Simulation summary

| Crystal | Symmetry | Method | Result |
|---|---|---|---|
| CuZn2GaSe4 | R3m, no. 160 | r2SCAN | ε2^inter(3 eV) 2.9; ε2^inter(5 eV) 9.3 |
| IrZn2Al | I4/mmm, no. 139 | r2SCAN | ε2^inter(0.5 eV) 9.0; ε2^inter(0.75 eV) 8.4; ε2^inter(1 eV) 7.6; ε2^inter(1.25 eV) 6.0; ε2^inter(1.5 eV) 6.8; ε2^inter(2 eV) 13 |
| Zr2IrP | P21/m, no. 11 | r2SCAN | ε2^inter(3 eV) 16; ε2^inter(5 eV) 12 |
| Nd2Rh2In | P4/mbm, no. 127 | r2SCAN | ε2^inter(3 eV) 16; ε2^inter(5 eV) 6.5 |
| La3Zn3Ga8 | C2/m, no. 12 | r2SCAN | ε2^inter(0.5 eV) 74; ε2^inter(0.75 eV) 58; ε2^inter(1 eV) 45; ε2^inter(1.25 eV) 38; ε2^inter(1.5 eV) 33; ε2^inter(2 eV) 30 |
| Ti6RhP2 | P-62m, no. 189 | r2SCAN | ε2^inter(3 eV) 17; ε2^inter(5 eV) 8.5 |
| GdZnIn | P63/mmc, no. 194 | r2SCAN | ε2^inter(3 eV) 13; ε2^inter(5 eV) 8.6 |
| Ta2MoPd | P4/mmm, no. 123 | r2SCAN | ε2^inter(0.5 eV) 64; ε2^inter(0.75 eV) 41; ε2^inter(1 eV) 29; ε2^inter(1.25 eV) 23; ε2^inter(1.5 eV) 20; ε2^inter(2 eV) 25 |
| YNiAuSi2 | I-4m2, no. 119 | r2SCAN | ε2^inter(0.5 eV) 24; ε2^inter(0.75 eV) 31; ε2^inter(1 eV) 24; ε2^inter(1.25 eV) 17; ε2^inter(1.5 eV) 14; ε2^inter(2 eV) 12 |
| Ba2Pt3AgSb4 | P-4m2 | r2SCAN+rVV10 | ε2^inter(3 eV) 10; ε2^inter(5 eV) 7.2 |
| NiPtTe3 | R-3m, no. 166 | r2SCAN+rVV10 | ε2^inter(3 eV) 11; ε2^inter(5 eV) 7.3 |
| CaMg9Pt2 | I41/amd, no. 141 | r2SCAN | ε2^inter(3 eV) 6.1; ε2^inter(5 eV) 2.9 |
| ZnGa | Cmcm, no. 63 | r2SCAN | ε2^inter(0.5 eV) 122; ε2^inter(0.75 eV) 79; ε2^inter(1 eV) 57; ε2^inter(1.25 eV) 54; ε2^inter(1.5 eV) 65; ε2^inter(2 eV) 38 |
| ZrNb3 | Cmcm, no. 63 | r2SCAN | ε2^inter(0.5 eV) 159; ε2^inter(0.75 eV) 86; ε2^inter(1 eV) 44; ε2^inter(1.25 eV) 29; ε2^inter(1.5 eV) 21; ε2^inter(2 eV) 15 |
| BaAu2Ge | I-4m2, no. 119 | r2SCAN | ε2^inter(0.5 eV) 6.0; ε2^inter(0.75 eV) 6.0; ε2^inter(1 eV) 6.5; ε2^inter(1.25 eV) 7.7; ε2^inter(1.5 eV) 9.0; ε2^inter(2 eV) 18 |
| Ti4Ta2WMo2 | P-1, no. 2 | r2SCAN | ε2^inter(0.5 eV) 96; ε2^inter(0.75 eV) 76; ε2^inter(1 eV) 57; ε2^inter(1.25 eV) 41; ε2^inter(1.5 eV) 29; ε2^inter(2 eV) 19 |
| CaBi3 | Cmcm, no. 63 | r2SCAN+rVV10 | ε2^inter(3 eV) 9.0; ε2^inter(5 eV) 4.3 |
| Ta2Rh5Ga | Pbam, no. 55 | r2SCAN | ε2^inter(3 eV) 33; ε2^inter(5 eV) 11 |
| LaFe4B | P6/mmm, no. 191 | r2SCAN | ε2^inter(3 eV) 14; ε2^inter(5 eV) 7.0 |
| CaPd2Sb2 | I4/mmm, no. 139 | r2SCAN | ε2^inter(3 eV) 12; ε2^inter(5 eV) 6.1 |
| AuHf4N2S | P-6m2, no. 187 | r2SCAN | ε2^inter(0.5 eV) 34; ε2^inter(0.75 eV) 41; ε2^inter(1 eV) 47; ε2^inter(1.25 eV) 46; ε2^inter(1.5 eV) 35; ε2^inter(2 eV) 19 |
| Y3InO | C2/c, no. 15 | r2SCAN | ε2^inter(3 eV) 9.6; ε2^inter(5 eV) 6.3 |
| Ca3YS4 | Pmmm, no. 47 | r2SCAN | ε2^inter(0.5 eV) 0.22; ε2^inter(0.75 eV) 4.1; ε2^inter(1 eV) 3.9; ε2^inter(1.25 eV) 2.0; ε2^inter(1.5 eV) 1.1; ε2^inter(2 eV) 0.39 |
| CuBe | Pm-3m | r2SCAN | ε2^inter(3 eV) 1.1; ε2^inter(5 eV) 12 |
| MnFeGa | I4mm, no. 107 | r2SCAN | ε2^inter(3 eV) 12; ε2^inter(5 eV) 7.7 |
| ZnGeAsP | R3m, no. 160 | r2SCAN | ε2^inter(0.5 eV) 2.5; ε2^inter(0.75 eV) 1.7; ε2^inter(1 eV) 2.3; ε2^inter(1.25 eV) 4.8; ε2^inter(1.5 eV) 5.2; ε2^inter(2 eV) 6.1 |
| CmPt2 | Fd-3m, no. 227 | r2SCAN | ε2^inter(3 eV) 22; ε2^inter(5 eV) 7.3 |
| TiNiRuZn | Pmmm, no. 47 | r2SCAN | ε2^inter(3 eV) 23; ε2^inter(5 eV) 8.4 |
| Sc4PtAu3 | Pmmm | r2SCAN | ε2^inter(0.5 eV) 46; ε2^inter(0.75 eV) 21; ε2^inter(1 eV) 11; ε2^inter(1.25 eV) 6.3; ε2^inter(1.5 eV) 5.8; ε2^inter(2 eV) 4.9 |
| Nb12In3Si | Pmmm, no. 47 | r2SCAN | ε2^inter(3 eV) 21; ε2^inter(5 eV) 10 |
| Y2CuSi3 | Imm2 | r2SCAN | ε2^inter(3 eV) 14; ε2^inter(5 eV) 11 |
| SmCd2 | P6/mmm, no. 191 | r2SCAN | ε2^inter(0.5 eV) 24; ε2^inter(0.75 eV) 22; ε2^inter(1 eV) 26; ε2^inter(1.25 eV) 21; ε2^inter(1.5 eV) 24; ε2^inter(2 eV) 11 |